Simulation summary

| compound | space group | functional | result |
|---|---|---|---|
| Sr2Ga3Sn (01-12) surface | P3m1 | r2SCAN meta-GGA | surface energy 0.70 J/m² |
| Sr4Nb2O9 | P-3c1 | DD-r²SCANH with spin-orbit coupling | excess of the least direct gap over the band gap by DD-r2SCANH 0.05 eV |